Simulation summary

[r2SCAN+rVV10] Hf1 Pd1 Te2 [#14]: shear modulus of elasticity = 14 GPa, elastic modulus = 36 GPa
[r2SCAN+rVV10] strontium bromoiodide (SrIBr) [#62]: shear modulus of elasticity = 15 GPa, elastic modulus = 40 GPa
[DFT (r2SCAN)] Al16 Au1 O40 Ti7 [#42]: shear modulus of elasticity = 101 GPa, elastic modulus = 259 GPa
[r2SCAN+rVV10] P3 S1 Tb4 [#139]: shear modulus of elasticity = 69 GPa, elastic modulus = 167 GPa
[DFT-PBEsol] N32 Tc1 Zr31 [#221]: shear modulus of elasticity = 159 GPa, elastic modulus = 400 GPa
[r2SCAN+rVV10] rocksalt yttrium monoarsenide: shear modulus of elasticity = 59 GPa, elastic modulus = 143 GPa
[DFT (r2SCAN)] Li2SrTa2O7 [I4/mmm]: shear modulus of elasticity = 86 GPa, elastic modulus = 209 GPa
[DFT (r2SCAN)] Ba3 C3 Ir1 N3 [#176]: shear modulus of elasticity = 22 GPa, elastic modulus = 58 GPa
[r2SCAN+rVV10] CdZn4TeSe4 [I-4m2]: shear modulus of elasticity = 25 GPa, elastic modulus = 65 GPa
[r2SCAN+U] Ba2 O8 Sn3 [#12]: shear modulus of elasticity = 37 GPa, elastic modulus = 100 GPa
[DFT (r2SCAN)] Pd1 Ta4 [#69]: shear modulus of elasticity = 55 GPa, elastic modulus = 151 GPa
[DFT (r2SCAN)] Al4 Ba1 O7 [#62]: shear modulus of elasticity = 35 GPa, elastic modulus = 81 GPa
[DFT (r2SCAN)] TiFePd6 [P4/mmm]: shear modulus of elasticity = 81 GPa, elastic modulus = 213 GPa
[DFT (r2SCAN)] As4 Cr1 Fe1 [#10]: shear modulus of elasticity = 83 GPa, elastic modulus = 198 GPa
[DFT (r2SCAN)] As1 Cs1 Pd1 [#71]: shear modulus of elasticity = 14 GPa, elastic modulus = 36 GPa
[DFT (r2SCAN)] As1 Cr1 Ti1 [#189]: shear modulus of elasticity = 74 GPa, elastic modulus = 183 GPa